First-principles data

L10 MnGa (P4/mmm), (110) surface, 9.4 Å film by PW91 (remark: doubtful: it includes the strain energy of another functional's geometry) => specific surface energy 1.27 J m-2
InBP2 (P3m1) by PBEsol (remark: without LO-TO splitting) => maximum zone-center phonon frequency (no LO-TO splitting) 701 cm^-1
FeNiB2 (Pmn21), (010) surface, 5.2 Å film by PBEsol (remark: doubtful: it includes the strain energy of another functional's geometry) => specific surface energy 2.80 J m-2
Heusler GeMnNi2, (110) face, thickness t = 8.2 Å by PBE => electronic density of states near the Fermi level (within about 0.2 eV) 0.663 states/eV per atom, spin polarization P close to the Fermi level -21.96 %, maximum atom-resolved spin moment 3.736 Bohr magnetons
Hf2ZrSSe5 (Cm), sheet, 1 layer by LDA (remark: doubtful) => E_vac − E_CBM 5.25 eV
Al4GaSb5 (R3m), neutral Ga-site vacancy, 40-atom cell, chemical potentials of the pure elements by PBEsol => defect formation energy 2.25 eV
Mo2S3Se3W (Cm), 2D sheet, 1-layer-thick film by PBE (remark: doubtful: it includes the strain energy of another functional's geometry) => E_f -0.76 eV per atom
PdSSe (Pca21) by r2SCAN (remark: doubtful) => electronic density of states near the Fermi level (within about 0.4 eV) 0.134 states/eV per atom
TiNbSi4 (Amm2), (010) surface, 7.0 Å film by PBE => electronic density of states near the Fermi level (within about 0.2 eV) 0.514 states/eV per atom
AgBi2CoY2 (R3m), (11-20) face, thickness t = 4.6 Å by PET-OMat-S (machine-learned potential) => specific surface energy 0.79 J m-2
NTh, (001)-oriented film, ~13 Å thick by r2SCAN => electronic density of states near the Fermi level (within about 0.2 eV) 0.422 states/eV per atom
AuCu3Sn4 (C2/m), (010) face, thickness t = 10.5 Å by PBEsol => average nearest-neighbour interatomic distance 2.578 angstrom, height difference between the highest and lowest nuclei in the film 8.325 angstrom, smallest interatomic separation 2.505 angstrom
AlN, (10-10) face, thickness t = 13.6 Å by PBE => specific surface energy 2.13 J m-2
GeSi11 (Cm) by PBEsol => cell length a 14.31 angstrom, b-axis lattice constant 3.842 angstrom, c 9.189 angstrom
AuZr2 (I4/mmm), (100) face, thickness t = 8.3 Å by PBE => work function Φ 3.45 eV
α-SeSn, 2D sheet, number of layers: 4 by LDA (remark: doubtful) => energy of cleavage 0.41 J m-2